According to r2SCAN+rVV10, AlGe2S4 in #227 has a transport spin polarization (negative if minority spins dominate) of 0.00 %, an RMS Fermi velocity vF,rms of 2.94 10⁵ m/s, a smallest principal plasma frequency of 2.57 eV, a bulk resistivity times mean free path, ρ0λ of 24.9 10⁻¹⁶ Ω m², a ρλ figure of merit along the optimum axis of 24.9 10⁻¹⁶ Ω m² and a resistivity × electron MFP, worst axis of 24.9 10⁻¹⁶ Ω m².
According to Meep, on r2SCAN+U with the gap of G0W0 from r2SCAN, rhodium vanadate (RhVO4) in #30 (gap: G0W0, wavelength: 365, period: 100, width: 30, height: 150) has an extinction ratio of the wire-grid polariser at a wavelength of 365 nm of 13.5 dB and a TM transmittance of the wire-grid polarizer at 365 nm of 72 %.
According to r²SCAN, cubic silicon diphosphide has a rigidity modulus of 89 GPa and a Young's modulus E of 214 GPa.
According to r2SCAN+rVV10, RbKZrTe3 in #12 has a volumetric mass density of 4.61 g/cm^3, a ΔE vs. competing phases of 5 meV/atom and a cohesion energy of 3.75 eV per atom.
At the DD-r2SCANH with spin-orbit coupling level, ZnAlON in #33 shows a difference between the lowest direct and fundamental band gaps (E_dir − Eg) in DD-r2SCANH of 0.01 eV.
According to PBE0, K2PtH4 in P4/mmm has a total magnetic moment per atom of 0.00 μB/atom.
According to PBE0, Ba3La(BO3)3 in R-3 has a calculated lowest direct bandgap of 6.83 eV, a calculated band gap including spin-orbit coupling of 6.82 eV, a volumetric mass density of 4.96 g/cm^3 and a ΔE vs. competing phases of 4 meV/atom.
According to r2SCAN+rVV10, the TiNb2(310) surface in #11 has a WF of 4.07 eV.
At the Boltzmann equation in PET-OMat, on a structure that the potential relaxed and DFT didn't level, CaNi4O8 in R-3m (temperature: 300) shows a κC/(κP + κC) at 300 K (phonon BTE, ML potential) of 4.39 %, a MLIP-BTE ratio of four-phonon to total scattering for heat-conducting modes at T = 300 K of 2.3 %, a Λ at κ_cum/κL = 0.5 (MLP-based phonon BTE, 300 K) of 23.5 nm, an a-axis lattice thermal conductivity at 300 K (BTE, machine-learned potential) of 11.88 W/m-K, a bb component of the lattice thermal conductivity tensor at 300 K (BTE with MLIP force constants) of 11.88 W/m-K and a lattice thermal conductivity κL in the c direction at 300 K from the phonon BTE with a machine learning interatomic potential of 4.72 W/m-K.
According to r2SCAN, from the optical spectrum, Sc8N7 in #225 has an intraband plasma energy ħω_p of 2.86 eV.
According to GGA-PBEsol, the ThNi2Si2(102) surface in #139 (without spin polarization) has a WF of 4.27 eV.
According to r²SCAN, LiCu2Si3P3S3 in #157 has a K0 of 82 GPa.
According to Boltzmann transport with scattering in proportion to the density of states (r2SCAN's bands fitted to HSE06's, with spin-orbit coupling), Mg3BiSb5 in #24 (temperature: 900, bands: hse06, doping: 19) has a thermoelectric power for 10¹⁹ electrons/cm³ at 900 K in the DOS scattering model of -384 μV K⁻¹ and a p-type Seebeck coefficient S (10¹⁹ cm⁻³, 900 K, DOS-proportional scattering) of 416 μV K⁻¹.
At the r2SCAN, Reuss's bound at 300 K level, CaAs2O6 in #162 shows a r2SCAN Reuss-averaged bulk modulus at 300 K of 116.1 GPa.
At the r2SCAN+rVV10 level, the AgAuIn2S4(105) surface in #121 (remark: perhaps lowered by a distortion) shows a γ_surf of 0.38 J m⁻².
At the r2SCAN+rVV10 level, Po3Se4 in #2 shows a total magnetic moment per atom of 0.00 μB/atom.
According to r2SCAN's bands fitted to HSE06's (with spin-orbit coupling), delafossite CuRhO2 in #166 has a bandgap of the input band structure (HSE06 with spin-orbit coupling, negative if the bands overlap) of 2.26 eV.
According to an optimally tuned hybrid (PBE-based), TlBaMg3V3O12 in #15 has a tuned short-range exact-exchange admixture of 22.7 % and a second central moment of the Wannier function used in the tuning procedure of 1.23 Å².
According to r²SCAN, Mg2SnGeP4 in #82 has a ΔHf of -0.40 eV per atom.
At the rev-vdW-DF2 level, CaWON2 in P32 shows a total magnetic moment per atom of 0.00 μB/atom.
According to r²SCAN, the Cu12Si3S8(100) surface in #225 has a γ_surf of 0.28 J m⁻².
According to r2SCAN+rVV10, ordered In0.25Ga0.75Se in #62 (temperature: 300) has a lattice thermal conductivity along the most conductive direction at 300 K (BTE, r2SCAN) of 10.20 W/m-K, a r2SCAN-BTE orientationally averaged lattice thermal conductivity at 300 K in the isotopically pure limit of 5.23 W/m-K, a four-phonon scattering rate of heat-carrying phonons normalized to their total rate at 300 K (Boltzmann equation, r2SCAN functional) of 8.0 %, a phonon mean free path at 50% cumulative lattice thermal conductivity at 300 K (BTE, r2SCAN) of 69.0 nm, a κL along a at 300 K (BTE, r2SCAN) of 2.61 W/m-K and a b-axis lattice thermal conductivity at 300 K from the Boltzmann transport equation with r2SCAN of 10.20 W/m-K.
At the r²SCAN level, Li2YAlS4 in #121 shows a ΔHf of -1.67 eV per atom.
According to r2SCAN+U, NaFe3(SO4)2(OH)6 in #5 has a ΔHf of -1.54 eV per atom.
At the r2SCAN+rVV10 level, Al6(C3H8N6)F20·2H2O in Fmm2 shows a volume of 9.3 Å³/atom.
At the r2SCAN, from the optical spectrum level, U2Mn2C3 in C2/m shows an intraband plasma energy ħω_p of 1.60 eV.
At the r²SCAN level, BeTi2O5 in #63 shows a K0 of 144 GPa.
At the r2SCAN+rVV10 level, indium(I) selenide (In2Se) in #164 shows a K0 of 36 GPa.
At the linear response in r2SCAN level, Y2ScAlN in #123 (spin-orbit: if heavy) shows an EPC constant λ of 0.27.
According to r2SCAN+rVV10, Bi17As2 in R3 has a ΔHf of 0.01 eV per atom.
According to G0W0 from r2SCAN, with spin-orbit coupling where it matters, averaged at 300 K, over all directions, Mg2InSbTe2 in R3m has a ⟨mh*⟩ (G₀W₀) of 0.23 m₀.
At the HSE level, InGeAsSe in #160 shows a calculated electronic band gap of 0.95 eV.